Simulation summary

Compound	Space group	Case	Functional	Remark	Result
[Ga(C$_{3}$H$_{3}$O$_{4}$)(H$_{2}$O)$_{5}$]2+ (solvent: water)	-	octahedral, singlet, ligand bound by 1 carboxyl O, protonated at carboxyl O; ligand, in any protonation state: malonate	ωB97M-V/SMD//B3LYP-D4 with no outer waters	-	HOMO energy -11.063 eV; LUMO energy (may be a diffuse state) 0.255 eV; continuum solvation energy -941.0 kJ/mol; dipole moment (about the center of mass) 17.22 D
H_O in the TaN(001)/a-HfO$_{2}$/TaN(001) stack	-	interface #1, 1.7 Å from the electrode's outermost atomic layer, first shell of 3 Hf and 1 Ta, 8.0×10¹³/cm²	LAK	one site in one model; not checked against measurements	formation energy at the electrode's Fermi level (against H2 molecules and O2 molecules) 5.97 eV
isolated Si adatom on C49-phase TiSi$_{2}$(001) with mixed Si/Ti termination	-	ideal bulk termination	r²SCAN	this method missed its lab check on pure metals' adatoms; this ideal face wouldn't be stable in equilibrium	migration barrier (along [100]) 0.49 eV; migration barrier counted from the lowest metastable state on its path (along [100]) 0.04 eV; migration barrier (across [100]) 1.69 eV; migration barrier counted from the lowest metastable state on its path (across [100]) 1.24 eV
gaseous Ir(CO)2	-	name: dicarbonyliridium	ωB97M-V//ωB97X-D3(BJ)	-	change in the anion's energy on relaxing from the neutral's geometry -0.63 eV
Ir(111) (clean surface)	-	surface Ir atom (bonded to 9 Ir, and to 2 C and Co of the adsorbate; 0.2 Å above the adsorbate-free surface's top heavy atom) beside intact adsorbed CoCp2, adsorbed at a surface density of 0.98 × 10¹⁴ per cm²	PBEsol ΔSCF on r²SCAN+rVV10 geometries	its lab check passed, but had no case like this; partly dissociated, with a bond stretched by over 18%	core-level Ir 4f7/2 binding energy (from the Fermi level, calibrated to one measured line) 60.62 eV; core-level Ir 4f7/2 binding-energy shift (relative to the substrate's own line) -0.19 eV
initially clean a-InGaZnO$_{4}$ after O → 2 Br exchange at 6.0 O sites per nm²	-	A = 1.16 nm² per surface cell	r²SCAN+rVV10	a rebuilt layer, which a real surface needn't reach; from a provisional projection; one patch of a glass that a learned potential made	mean ICOHP of the intact back bonds to O before the modification (surface In bonded to 1 Br of the added atoms) -4.15 eV; mean ICOHP of the intact back bonds to O after the modification (surface In bonded to 1 Br of the added atoms) -4.26 eV
subsurface interstitial N under the Si-terminated tetragonal MoSi2(112) surface	-	the most weakly bound atom of an adsorbed layer of 4.8 N atoms/nm² (4 per cell), with the others left on the surface, most stable site up to 2.15 Å deep	rev-vdW-DF2	this method missed its lab check on pure metals	energy relative to N on the surface 1.55 eV
hexagonal lanthanum(III) oxide	P-3m1, no. 164	migration of the cobalt interstitial, path: the lowest for long-range travel within one plane, charge 0	r²SCAN	a rival form or path lies close; the supercell may bias an open shell's anisotropy; not checked against measurements	slope of the migration barrier with tensile biaxial strain in the (001) plane 151 meV/%; slope of the migration barrier with tensile strain under uniaxial stress along [100] (minimum over orientations) 7 meV/%; slope of the migration barrier with tensile strain under uniaxial stress along [100] (maximum over orientations) 66 meV/%